{"formula": "Mo6C5", "sg": "C2/m", "case": "point defect B_C (site 2 of 3), 1 in every 15 substituted", "xc": "GGA-PBEsol", "D(E) averaged from about 0.4 eV below to about 0.4 eV above EF [states/eV per atom]": 0.564}
{"formula": "NbMoS2Se2", "sg": "P-6m2", "case": "point defect P_Se, 1 in every 8 substituted", "xc": "r2SCAN+SOC", "D(E) averaged from about 0.4 eV below to about 0.4 eV above EF [states/eV per atom]": 0.371}
{"formula": "Zr2S3Te", "sg": "P3m1", "case": "at a (0001) biaxial strain of +3%, indices referred to the ordered structure's axes", "xc": "r²SCAN", "remark": "doubtful: the average over energy may be far from the value at the Fermi level itself, and can even change the other way", "D(E) averaged from about 0.4 eV below to about 0.4 eV above EF [states/eV per atom]": 0.390}
{"formula": "Ta2Hf2CN3", "sg": "P-6m2", "case": "point defect W_Hf, 1 in every 8 substituted", "xc": "SCAN", "D(E) averaged from about 0.4 eV below to about 0.4 eV above EF [states/eV per atom]": 0.297}
{"formula": "MoAs2", "sg": "C2/m", "xc": "WC", "D(E) averaged from about 0.4 eV below to about 0.4 eV above EF [states/eV per atom]": 0.391}
{"formula": "fluorite-type Al2Cu", "sg": "Fm-3m", "xc": "GGA-PBEsol", "D(E) averaged from about 0.4 eV below to about 0.4 eV above EF [states/eV per atom]": 0.282}
{"formula": "Nb2CO", "sg": "P-62m", "xc": "r²SCAN", "D(E) averaged from about 0.4 eV below to about 0.4 eV above EF [states/eV per atom]": 0.181}
{"formula": "Pt2S2SeTe", "sg": "Pm", "xc": "rVV10", "D(E) averaged from about 0.4 eV below to about 0.4 eV above EF [states/eV per atom]": 0.242}
{"formula": "Co9Cu5", "sg": "P3m1", "xc": "GGA-PBEsol", "D(E) averaged from about 0.4 eV below to about 0.4 eV above EF [states/eV per atom]": 0.884, "spin polarisation in the vicinity of the Fermi level [%]": -53.47, "largest on-site spin moment [Bohr magnetons]": 1.639}
{"formula": "Si4C3Ge", "sg": "Amm2", "case": "P substituting for Ge, 1 in 4", "xc": "rev-vdW-DF2", "D(E) averaged from about 0.4 eV below to about 0.4 eV above EF [states/eV per atom]": 0.097}
{"formula": "HfCo2", "sg": "Fd-3m", "xc": "RPBE", "D(E) averaged from about 0.4 eV below to about 0.4 eV above EF [states/eV per atom]": 1.283}
{"formula": "Hf4CN2", "sg": "I-4m2", "case": "point defect As_N (site 1 of 2), 1 in every 10 substituted", "xc": "GGA-PBEsol", "D(E) averaged from about 0.4 eV below to about 0.4 eV above EF [states/eV per atom]": 0.472}
{"formula": "Nb", "sg": "I4/mmm", "case": "neutral N interstitial, under +1.5% of biaxial strain in the (001) plane, 32-atom cell", "xc": "GGA-PBEsol", "D(E) averaged from about 0.4 eV below to about 0.4 eV above EF [states/eV per atom]": 1.132}
{"formula": "ThCo2Si2", "sg": "I4/mmm", "case": "point defect Ga_Si, 1 in every 10 substituted", "xc": "r²SCAN", "D(E) averaged from about 0.4 eV below to about 0.4 eV above EF [states/eV per atom]": 0.637, "net magnetic moment of the simulation cell (spin only) [Bohr magnetons]": 5.695, "largest on-site spin moment [Bohr magnetons]": 0.673}
{"formula": "SnGe", "sg": "Fmmm", "case": "point defect Zn_Ge, 10% Zn doping, +3% biaxial strain in the (001) plane", "xc": "GGA-PBE", "D(E) averaged from about 0.4 eV below to about 0.4 eV above EF [states/eV per atom]": 0.443}
{"formula": "W2Ti2C3Si", "sg": "P-3m1", "case": "point defect Nb_W (3-fold site), Nb doping level: 25%", "xc": "GGA-PBEsol", "D(E) averaged from about 0.4 eV below to about 0.4 eV above EF [states/eV per atom]": 0.380}
{"formula": "Si2GeSn", "sg": "P3m1", "case": "neutral H interstitial, 32-atom cell", "xc": "GGA-PBEsol", "D(E) averaged from about 0.4 eV below to about 0.4 eV above EF [states/eV per atom]": 0.137}
{"formula": "La5Sn3Cl", "sg": "P6_3/mcm", "xc": "LDA", "D(E) averaged from about 0.4 eV below to about 0.4 eV above EF [states/eV per atom]": 0.850}
{"formula": "Fe6CoNiB8", "sg": "Pm", "xc": "revPBE", "D(E) averaged from about 0.4 eV below to about 0.4 eV above EF [states/eV per atom]": 0.681, "spin polarisation in the vicinity of the Fermi level [%]": -55.99, "largest on-site spin moment [Bohr magnetons]": 1.278}
{"formula": "L12 lanthanum tristannide", "sg": "Pm-3m", "xc": "WC", "D(E) averaged from about 0.4 eV below to about 0.4 eV above EF [states/eV per atom]": 0.559}
{"formula": "ZrTiN2", "sg": "R-3m", "case": "neutral point defect V_Zr, 32-atom supercell", "xc": "GGA-PBEsol", "D(E) averaged from about 0.4 eV below to about 0.4 eV above EF [states/eV per atom]": 0.322}
{"formula": "Ti3Ta3Ru4Cu2", "sg": "P-3m1", "case": "neutral Ru vacancy (8-fold site), 36-atom cell", "xc": "r2SCAN+SOC", "D(E) averaged from about 0.4 eV below to about 0.4 eV above EF [states/eV per atom]": 0.543}
{"formula": "SrCuSb", "sg": "P6_3/mmc", "case": "neutral point defect V_Cu, 24-atom supercell", "xc": "LDA", "remark": "doubtful", "D(E) averaged from about 0.4 eV below to about 0.4 eV above EF [states/eV per atom]": 0.150}
{"formula": "FePt2Ni", "sg": "P4/mmm", "case": "point defect Al_Ni, Al doping level: 25%", "xc": "LDA", "D(E) averaged from about 0.4 eV below to about 0.4 eV above EF [states/eV per atom]": 1.085, "spin polarisation in the vicinity of the Fermi level [%]": -20.87, "net magnetic moment of the simulation cell (spin only) [Bohr magnetons]": 14.5, "largest on-site spin moment [Bohr magnetons]": 2.853}